DFT results

| formula | space group | case | method | averaged surface energy E_surf [J m⁻²] | average tensile surface stress (τ11 + τ22)/2 [N/m] |
|---|---|---|---|---|---|
| Ca3La2Si4 | P21/c | (11-1) surface, ending in 2 Ca over La and, on the other side, ending in La over CaLaSi2 | DFT-r2SCAN | 1.00 | 0.7 |
| LiErGe (10-10) | P-62m | LiErGe termination above Li and, on the other side, Li termination above Ge | DFT-r2SCAN | 1.39 | -0.4 |